DFT results

When the (0001) surface of Bi2(SO4)3 [R-3] (ending in Bi over 3 O, from the bulk band edges) is calculated with HSE06, the ionisation energy is 8.3 eV.
When the (01-12) surface of LuCuO2 [R-3m] (ending in O over LuCu, from the bulk band edges) is calculated with HSE06, the ionisation energy is 5.5 eV.
When orthorhombic La2NiO3F2 (131) [Cccm] (OF-terminated, with F beneath, from the bulk band edges) is calculated with HSE06, the ionisation energy is 5.9 eV.
We ran HSE06 on monoclinic Cu2Al2Te3Se (110) [C2] (Cu-terminated, with Te and Cu beneath, from the bulk band edges) and found that its ionisation energy is 5.4 eV.
We ran HSE06 on the (120) surface of bridgmanite (MgSiO3) [Pnma] (ending in O over O and MgO, from the bulk band edges) and found that its ionisation energy is 8.2 eV.
When the (010) facet of orthorhombic Na3Ca2BiO6 (sodium calcium bismuth oxide) [Fddd] (O-terminated, with Na3Ca2BiO4 beneath, from the bulk band edges) is calculated with r2SCAN, the ionisation energy is 5.2 eV.
When the (100) facet of orthorhombic K2ReOCl5 (potassium pentachlorooxorhenate(V)) [Pnma] (terminated by half a layer of Cl, with Cl beneath, from the bulk band edges) is calculated with r²SCAN+rVV10, the ionisation energy is 5.6 eV.
When the (111) surface of BaZn2Si2O7 [Cmcm] (ending in Ba over 2 O, from the bulk band edges) is calculated with r2SCAN, the ionisation energy is 5.8 eV.
When cubic Na3SbO3 (110) [I-43m] (terminated by 2 Na, with 2 O beneath, from the bulk band edges) is calculated with HSE06, the ionisation energy is 4.5 eV.
When the (10-1) surface of Lu2SiO5 [P21/c] (ending in O over O, O and Lu, from the bulk band edges) is calculated with r2SCAN, the ionisation energy is 7.0 eV.
We ran r2SCAN on the (100) surface of LiCa2InGe2 [Pnma] (ending in Li (out of LiCa) over Ca (out of LiCa) and CaIn, from the bulk band edges) and found that its ionisation energy is 2.4 eV.
When hexagonal Sn6SiO8 (11-20) [P6_3mc] (terminated by 2 Sn, with O beneath, from the bulk band edges) is calculated with HSE06, the ionisation energy is 5.7 eV.